Mo at the Σ11 (113)[1-10] symmetric tilt grain boundary in fcc Rh, one solute atom per 0.84 nm² by DFT (r2SCAN) (remark: not checked against measurements) → surface binding energy of the solute relative to a substitutional site in bulk Rh, negative for binding, at the most stable site on either fracture surface -0.06 eV